Simulation summary

bare TiN(100), reaction HfCl4 → HfCl3* + Cl* at a full inhibitor layer of butylphosphonic acid (bound by BuPO3H2 → PC4H10O3* + ½ H2; 5.6 per nm²), 1.78 nm² cell, gas at 10 Pa
functional: transition-state theory on rev-vdW-DF2//r2SCAN+rVV10
remark: not checked against measurements; from a constrained structure, not a true saddle; its electronic state is in doubt; the final products' energy is unknown; with estimated vibrations
lg(r_net / s⁻¹) per site, competing pathways excluded, T = 150 °C: -92.0
lg(r_net / s⁻¹) per site, competing pathways excluded, T = 250 °C: -74.6
lg(r_net / s⁻¹) per site, competing pathways excluded, T = 350 °C: -62.8

gaseous Ir(hfac)(C2H4)2, name: bis(ethylene)(hexafluoroacetylacetonato)iridium
functional: ωB97X-D3(BJ)
Hirshfeld charge of the iridium atom: 0.22 e
Hirshfeld charge on the hexafluoroacetylacetonato ligand: -0.20 e
Hirshfeld charge on each ethylene ligand: -0.01 e

D022 TaPd3 [I4/mmm]
functional: DFT (PBEsol)
remark: not checked against measurements
resistivity–mean free path product for transport along a, constant-λ approximation: 14.0 ×10⁻¹⁶ Ω m²
ρ₀λ product along c (constant mean free path approximation): 17.2 ×10⁻¹⁶ Ω m²
ρλ averaged over directions at constant λ: 14.9 ×10⁻¹⁶ Ω m²

pseudomorphic Ti film on the bare ZrN(100) surface
functional: r2SCAN+rVV10
remark: this method missed its lab check on wetting
per-atom energy of deposited monolayer 1 relative to the unstrained bulk metal (negative if the film wets the substrate): 0.27 eV
energy change per atom on transferring metal from its unstrained bulk to monolayer 2: -0.26 eV
energy change per atom on transferring metal from its unstrained bulk to monolayer 3: 0.10 eV
change in surface energy on adding the first monolayer, relative to the bulk metal: 0.42 J/m^2
per-atom atomization energy of the first adsorbed monolayer, to free atoms and the bare substrate: 4.60 eV

a free-standing (0001) film of 7 cation layers cut from α (corundum, R-3c) Al2O3, indexed on a 4.8 × 4.8 × 13.0 Å cell, 2×2 cell, bare, doped with 1 Y for Al per 78 Å² cell, dopants in the outermost cation layer
functional: one-shot HSE06 on r2SCAN+rVV10 orbitals and geometries
remark: not checked against measurements; the k-mesh can miss a band edge
ionization energy of the surface near the dopants: 5.97 eV
ionization potential on the side away from the dopants: 7.34 eV
EEA at the dopant-side face: 1.10 eV
EEA at the face opposite the dopant side: 2.47 eV
calculated energy gap (counting any surface states): 4.87 eV

one Rh atom on free-standing monolayer h-BN with a single B vacancy whose 3 rim atoms are replaced by O
functional: rev-vdW-DF2 on r2SCAN+rVV10 geometries
remark: not checked against measurements
ΔE‡ for passage through the sheet from the most stable site: 1.61 eV

beta-Ga2O3 [C2/m], Cu on Ga's site, on the Ga site with 6 O neighbours at a mean 2.00 Å, net spin 2 μB at charge 0 and 1 μB at charge -1
functional: hybrid DFT (HSE06)
remark: such values missed their lab check
free-to-bound emission linewidth at 0 K (electron capture in charge state 0): 0.56 eV

reaction NiCl* → Ni* + Cl* on Al/Ni-terminated NiAl(110) precovered with 6.4 CH per nm², slab area 0.94 × 10⁻¹⁴ cm² per cell
functional: RPBE//rev-vdW-DF2
remark: this method puts whole depositions too far uphill; the surface itself rearranges; the layer rearranges into a lower form than its reference; the layer has a lower arrangement that the search missed
ΔEr (each adsorbed species calculated separately): -0.32 eV

near-interface Ge dangling bond with three Ge back-bonds at SiO₂/Ge(001), 0.7 Å into the Ge from interface 1, total charge +1, reaction: Ge-H + H on an anion → bare Ge + H2
functional: r2SCAN + transition-state theory with a kT/h prefactor
remark: one path at one site in one model; not checked against measurements
zero-point-corrected log10 of the reverse reaction rate in s⁻¹ at 125 °C: 9.8
zero-point-corrected log10 of the reverse reaction rate in s⁻¹ at 400 °C: 11.3

slab model of the orthorhombic Pca21 ZrO₂ (101) surface (free-standing, 8 cation layers), c as the polar axis, biaxial strain of -3%, OH⁻/H⁺ adsorbed on the positive/negative polar surfaces, 1 each per 35 Å²
functional: r2SCAN+rVV10
remark: not checked against measurements; sensitive to the arrangement of H
vacuum level of the positively polarized surface relative to the negatively polarized surface: -0.07 eV

the reaction CFO* → CF* + O* on Co(0001)
functional: rev-vdW-DF2
remark: this method missed its lab check
activation barrier relative to the adsorbed reactant: 0.90 eV

a-HfO₂ with OH coverage of 6.7 nm⁻², N atom (bonded to 2 C and Hf) of intact adsorbed HfCp(NMe2)3, adsorbate coverage of 0.84 per nm²
functional: r2SCAN+rVV10
remark: one small patch, and a learned potential made the glass; at best metastable, as a reacted form is lower; a bond of the surface opens
shortest N–C bond length: 1.44 angstrom
N-C bond length (max): 1.45 angstrom
bonded N–Hf distance: 2.10 angstrom
height h above the top non-H atom of the adsorbate-free slab: 3.3 angstrom